Computed values

Q: What does HSE03 give for ZnSeO4 (zinc selenate) (#62)?
A: The calculated energy gap is 3.77 eV.

Task: estimate the DFT-r2SCAN result for GaIn4AsSb4 (#166).
Answer: enthalpy of formation -0.04 eV per atom

Q: What does DFT-PBEsol give for Sn3Mn6ScSi3 (#187)?
A: The unit-cell parameter a is 5.092 Å, the c-axis length is 8.535 Å, the density ρ is 7.061 g/cm3, the average nearest-neighbour interatomic distance is 2.556 Å, the shortest Mn–neighbor distance in the first coordination shell is 2.483 Å and the longest Mn–X distance (X = first-shell neighbor) is 2.672 Å.

Task: estimate the PET-OMAD-S (machine-learned potential) result for a freestanding sheet of InSe (indium monoselenide) (remark: without LO-TO splitting).
Answer: highest-frequency Γ mode without LO–TO splitting 223 cm-1

Q: What does MACE-MPA-0 (machine-learned potential) give for Sr2RuPbO6 (I4/m) (remark: without LO-TO splitting)?
A: The highest-frequency Γ mode without LO–TO splitting is 470 cm-1.

As measured, unstrained CoFe (wairauite, Pm-3m) has a density of 8.2 g/cm³.
Q: What does DFT-PBEsol give for B2 CoFe (Pm-3m) (-3.6% biaxial strain in the (001) plane)?
A: The density ρ is 8.907 g/cm3, the average nearest-neighbour interatomic distance is 2.408 Å, the shortest Fe–neighbor distance in the first coordination shell is 2.408 Å, the longest Fe–X distance (X = first-shell neighbor) is 2.408 Å and the strain perpendicular to the (001) plane is 5.005 %.

Task: estimate the DFT-PBE result for NbVC2 (#123).
Answer: min. optical phonon freq. at Γ (imag. as negative) 217.3 cm-1

Q: What does PET-MAD-S 1.6 (machine-learned potential) give for Al4ScNa (#6)?
A: The bulk modulus B is 62 GPa.

Task: estimate the MACE-MPA-0 (machine-learned potential) result for Al2InGaO6 (#164).
Answer: bulk modulus B 188 GPa

Q: What does AM05 give for Co3Fe (#123)?
A: The N(E) within ~0.2 eV of EF is 1.107 states/eV per atom, the mean Fermi speed is 2.986 10⁵ m/s, the spin polarization P close to the Fermi level is -69.54 % and the largest local spin magnetic moment μ_spin is 2.579 Bohr magnetons.

Task: estimate the DFT (LDA) result for GeSc2Se2Te2 (#160) (at 2 GPa).
Answer: calculated energy gap 0.00 eV

Q: What does DFT-PBEsol give for WTa5N6 (#146) (at 6 GPa)?
A: The unit-cell parameter a is 5.305 Å, the c-axis length is 18.24 Å, the density ρ is 13.14 g/cm3, the average nearest-neighbour interatomic distance is 1.956 Å and the W-site bond length averaged over the 4 nearest neighbours is 2.025 Å.

Task: estimate the SCAN result for TiSn2Pb3O9 (#6) (+1.6% biaxial strain in the (001) plane).
Answer: hole conductivity effective mass (directional harmonic mean) 0.782 m_e

Q: What does HSEsol give for WS3 (tungsten trisulfide) (#113)?
A: The calculated direct band gap is 1.894 eV.

Q: What does SevenNet-l3i5 (machine-learned potential) give for Zr2HfPb3O9 (#156)?
A: The Voigt–Reuss–Hill shear modulus is 49.46 GPa, the E_Hill is 129.9 GPa, the stiffness matrix element C11 is 210.9 GPa, the stiffness matrix element C12 is 88.32 GPa, the stiffness matrix element C13 is 71.49 GPa and the stiffness matrix element C33 is 170.7 GPa.

Task: estimate the DFT-r2SCAN result for HgMg3S2Se2 (#8).
Answer: Mg-site bond length averaged over the 4 nearest neighbours 2.512 Å